DFT results

Compound; Symmetry; Case; Functional; Remark; Surface energy [J/m2]
cubic calcium titanate(110); Pm-3m, no. 221; -; r²SCAN; perhaps lowered by a distortion; 3.49
Na2YbMgS3; Pnma; (100) surface; r²SCAN; -; 0.69
Al2Si2Y(0001); P-3m1, no. 164; -; r²SCAN; -; 0.88
Co2InTh2(201); P4/mbm, no. 127; non-spin-polarized; r²SCAN; -; 1.13
Hg2La(0001); P6/mmm, no. 191; -; r²SCAN; -; 0.88
Al4Co8Fe3Zr(211); Pm-3m, no. 221; -; r²SCAN; -; 2.64
Co2NiZnGa2; P-3m1; (10-13) surface; r²SCAN; -; 1.81
LiBe4BN4; Pmmn; (121) surface; r²SCAN; -; 0.94